- Cu$_2$FeBr$_4$ (I$\bar{4}$2m): LDA+U net spin moment 0.00 Bohr magnetons per atom
- TaCuGa$_2$ (P4/mmm): r²SCAN density of states within about 0.2 eV of the Fermi energy 0.206 states/eV per atom, average band velocity magnitude at E$_F$ 7.925 10⁵ m/s, isotropic shear modulus μ (Hill approximation) 83.57 GPa, Hill-averaged Young's modulus 213.5 GPa, elastic modulus C$_{11}$ 256.9 GPa, elastic modulus C$_{12}$ 110.2 GPa